{"compound": "WSe3", "space_group": "P4/ncc", "method": "GGA-PBE", "directionally averaged hole effective mass (harmonic mean) [m_0]": 1.109}
{"compound": "BaCuPbO4 (barium copper lead oxide)", "space_group": "I4mm", "system": "biaxially strained by +2.25% in the (100) plane", "method": "GGA-PBEsol", "c lattice constant [Å]": 12.85, "mass per unit volume [g/cc]": 7.938, "mean nearest-neighbour (NN) spacing [Å]": 2.112, "shortest Ba nearest-neighbour distance [Å]": 2.605, "longest Ba bond length in the first coordination shell [Å]": 2.857}
{"compound": "WC-type NbN", "space_group": "P-6m2", "system": "biaxially strained by -1% in the (0001) plane", "method": "LDA+SOC", "DOS within ~0.2 eV of EF [states/eV per atom]": 0.116}
{"compound": "FeVN2Cl2", "space_group": "P-6m2", "method": "rev-vdW-DF2", "DOS within ~0.2 eV of EF [states/eV per atom]": 0.444, "spin polarization near the Fermi level [%]": 17.61, "maximum local spin moment [μB]": 3.401}